crystal  symmetry  method  formation energy [eV per atom]
K7O24PbPdTa7  R3m, rhombohedral  r²SCANh  -2.64
CaFe3B2  P6/mmm  DFT-r2SCAN  -0.13
AcO4Ta  P21/c, monoclinic  DFT-HSE06  -3.35
MgPt2Sr2  Immm, orthorhombic  DFT-r2SCAN  -0.83
CuNdO3  Pnma, orthorhombic  r²SCAN+U  -2.21
S27V13  P21, monoclinic  r²SCAN+rVV10  -1.00
Mg4Fe7V(SO4)8F8  P-1  r²SCAN+U  -2.06
Ta4BeSi3As4  Pm  DFT-r2SCAN  -0.42
KTe2Zr3  P4/mmm, tetragonal  DFT-r2SCAN  -0.85
As2CdPd3Zr3  Imm2, orthorhombic  r²SCAN+rVV10  -0.75
Cu9Ga2IrPt4  P4/mmm, tetragonal  r²SCAN+rVV10  -0.18
BiTa2S4  R32  r²SCAN+rVV10  -1.03